Simulation summary

## potassium neodymium vanadium oxide K3NdV2O8 in P2_1/m
G0W0@r²SCAN results
remark: 4f levels left out
least direct gap by G0W0 from r2SCAN: 6.30 eV
excess of the least direct gap over the band gap by G0W0 from r2SCAN: 0.04 eV

## BaHf(BO3)2(10-14) surface in R-3
r²SCAN+rVV10 results
remark: about 0.7 eV less on a face of like energy
semilocal ionisation energy: 6.72 eV
semilocal electron affinity: 1.34 eV

## PtIn in P213
DFT-r2SCAN results
volume: 18.0 Å³/atom

## Se8S in C2
DFT-r2SCAN results
bulk modulus: 14 GPa

## Ta2Mn2Co3NiSb4 in C2
DFT-r2SCAN results
formation energy: -0.30 eV/atom

## ordered Sr2Ag3Mg0.5Hg0.5As3O12 in P-1
r²SCANh results
volume: 14.2 Å³/atom

## Mg9In2N8 in C2, interstitial Ag
DFT-r2SCAN results
volume that one added Ag atom takes up: 10.8 Å³
change of the cell's net moment with one Ag atom added: 0.00 μB

## K3HgInTeS3(10-1) surface in P2_1/c
DFT-r2SCAN results
ionization energy: 4.83 eV

## ordered Na0.5Li0.5CdAlF6 in P312
r²SCAN+rVV10 results
shear modulus: 34 GPa
Young's modulus: 91 GPa

## Ag4CuCd7In4Se15At(100) surface in P1
DFT-r2SCAN results
surface energy: 0.36 J/m2

## lithium magnesium fluoride Li2MgF4 in Fd-3m
r²SCAN+rVV10 results
net magnetic moment: 0.00 μB/atom

## AcSeF in P4/nmm, (001) surface
DFT-r2SCAN results
ionization energy: 6.26 eV

## copper gallium hafnium sulfide CuGaHfS4 in P4_122
DFT-HSE06 results
calculated band gap: 1.39 eV

## zirconium niobium carbide Zr2Nb2C3 in C2/m
DFT-r2SCAN results
elongation of the equilibrium shape: 1.02
flatness of the equilibrium shape: 1.05
share of the equilibrium shape on its main form of face: 58 %
mean surface energy of the equilibrium shape: 2.14 J/m²
formation energy of a 5 nm particle: -0.576 eV per atom
sphericity of the equilibrium shape: 0.85

## actinium iron gallium oxide Ac4FeGa3O12 in R-3c
r²SCAN+U results
net magnetic moment: 0.00 μB/atom

## bismuth oxide Bi2O3 in P-42_1c, ion: O, by: vacancy, directions: 3
r²SCAN (on a learned potential's structures, which DFT didn't relax again where its forces were small, with any size correction from that potential's own relaxations) results
migration barrier for O by vacancies in all three directions: 0.82 eV

## cesium lanthanum ruthenium arsenide CsLaRu4As4 in P4/mmm
DFT-r2SCAN results
density: 7.37 g/cm³
energy above competing phases: -7 meV/atom
cohesive energy: 4.82 eV/atom
states at Fermi level: 0.38 per eV per atom

## BeSnAsP in Cc
DFT-r2SCAN results
net magnetic moment: 0.00 μB/atom

## Sr3MgZnAs2Se2 in R3m
r²SCAN+rVV10 results
net magnetic moment: 0.00 μB/atom

## strontium zirconium oxide Sr3Zr2O7 in I4/mmm, (001) face
HSE06, with the vacuum from r²SCAN results
ionisation energy by HSE06 at the most stable face: 5.16 eV
electron affinity by HSE06: 0.41 eV

## Ti4Ir2Au2Zn in I4/mmm
DFT-r2SCAN results
shear modulus: 62 GPa
Young's modulus: 165 GPa

## cesium gadolinium osmium silicide CsGdOs4Si4 in P4/mmm
DFT-r2SCAN results
remark: the magnetic order is undecided
net magnetic moment: 0.00 μB/atom

## YAP (YAlO3)
DFT-r2SCAN results
density: 5.34 g/cm³
energy above competing phases: 0 meV/atom
measured: density = 5.35 g/cm³ (orthorhombic, single crystal, undoped)

## Ta4AlC3 MAX phase, He interstitial
DFT-r2SCAN results
change of the cell's net moment with one He atom added: 0.00 μB